First-principles data

Mn2Hf3Si4 [C2/m], +2.25% biaxial strain in the (001) plane, other dimensions held | DFT (r2SCAN) | calculated band gap 0.00 eV
tetragonal Pt5Li [P4/mmm, no. 123] | hybrid DFT (HSE06) | calculated band gap 0.00 eV
WN2 [R-3m] | DFT (PBEsol) | elastic constant C13 280.9 GPa | elastic constant C33 486.2 GPa | elastic constant C44 150.9 GPa | Poisson's ratio (Hill average) 0.394 | longitudinal speed of sound in a polycrystal 6.017 km/s | transverse speed of sound in a polycrystal 2.513 km/s
cubic TaIr [Pm-3m, no. 221] | vdW-DF-cx | density of states within about 0.2 eV of the Fermi level 1.334 states/eV per atom | mean Fermi velocity 4.808 10⁵ m/s